Computed values

amorphous Al2O3 with 7.2 OH per nm², reaction [C6H6N]* + MoOCl4 → Cl* + [C6H6N]MoOCl3 at a full inhibitor layer of aniline (bound by aniline + OH* → C6H6N* + H2O; 4.5 per nm²), less one molecule per cell,, 1.11 nm² cell by rev-vdW-DF2//r²SCAN+rVV10 (remark: not checked against measurements; from a constrained structure, not a true saddle; one patch of a glass that a learned potential made; the slab has a lower form) -> transition-state energy (relative to the separated reactants) -0.06 eV, activation barrier (from the adsorbed state) 0.86 eV
TiN(100) (clean surface), reaction HfCl4 → HfCl4* (between the inhibitors) at a full inhibitor layer of acetylacetone (enol) (bound by Hacac → C5H7O2* + ½ H2; 3.4 per nm²), less one molecule per cell,, 1.78 nm² surface unit cell by optB88-vdW//r²SCAN+rVV10 (remark: not checked against measurements; the top may be a constrained point on the way into the layer) -> transition-state energy (relative to the separated reactants) -0.94 eV
OH-covered Cu2O(100) (5.6 bridging OH per nm²), a model for native Cu oxide, reaction [C2H5O]* + Hf(NMe2)4 → NMe2* + [C2H5O]Hf(NMe2)3 (Hf(NMe2)4 = tetrakis(dimethylamido)hafnium) at a full inhibitor layer of ethanol (bound by EtOH + OH* → C2H5O* + H2O; 5.6 per nm²), less one molecule per cell,, 1.43 nm² surface unit cell by HSE06-D3(BJ)//r²SCAN+rVV10 (remark: not checked against measurements; from a constrained structure, not a true saddle) -> transition-state energy (relative to the separated reactants) 2.16 eV, activation barrier (from the adsorbed state) 2.89 eV
pristine Ru(0001), reaction [C3H7O]* + Hf(NMe2)4 → NMe2* + [C3H7O]Hf(NMe2)3 (Hf(NMe2)4 = tetrakis(dimethylamido)hafnium) at a full inhibitor layer of isopropanol (bound by iPrOH → C3H7O* + ½ H2; 3.8 per nm²), 1.57 nm² surface unit cell by r²SCAN+rVV10 (remark: not checked against measurements; the top may be a constrained point on the way into the layer) -> transition-state energy (relative to the separated reactants) 0.91 eV